DFT results

crystal, space group, case, method, remark, result, measured
IrPd₇, "Fm3̄m, cubic", -, LDA, doubtful, electronic density of states near the Fermi level (within about 0.2 eV) 1.759 states/eV per atom, -
GeSeSnTe, "P2₁/m, monoclinic", -1% uniaxial strain along [010], LDA, -, lowest q = 0 optical phonon frequency ν_opt (minus sign if imaginary) 31.02 1/cm, -
PdY, "Cmcm, orthorhombic", -, r2SCAN, -, lowest q = 0 optical phonon frequency ν_opt (minus sign if imaginary) 92.40 1/cm, -
ordered In₀.₅Ga₀.₅As, "Cm, monoclinic", -, optB88-vdW, doubtful: it includes the strain energy of another functional's geometry, ΔHf -0.25 eV per atom, -
germanium(IV) sulfide (GeS₂), "Ibam, orthorhombic", -, r2SCAN0, -, computed band-gap energy 3.95 eV, "GeS2 (amorphous): optical gap 3.07 eV (298 K, Tauc gap)"
N₄Nb₂TaTi, "P3m1, trigonal", -, PBEsol, -, "lowest q = 0 optical phonon frequency ν_opt (minus sign if imaginary) 111.8 1/cm; ab-plane electron-phonon resistivity at 300 K 25.16 μΩ·cm; ρc (phonon-limited, 300 K) 133.5 μΩ·cm; total EPC strength λ 0.253; electron mean free path at 300 K 8.293 nm", -
Ag₂AuCuSb₂, "P4̄m2, tetragonal", -, vdW-DF-cx, -, computed band-gap energy 0.00 eV, -
CdGaBiSe, R3m, -, PBEsol, -, ΔHf -0.24 eV per atom, -